Compound	Space group	Functional	Result
CaPr3Te4	Pm-3m	r²SCAN+rVV10	bulk modulus B 58 GPa
Al₃MnLi₃O₈	R3̄m	r²SCANh	formation energy per atom -2.78 eV per atom